Calculated properties

- InGaZnO4 (space group R3m), (11-20) surface, 5.0 Å film: r2SCAN (remark: doubtful: the cell's symmetry or starting geometry may have kept it from a lower structure) surface energy per unit area 1.4 J m-2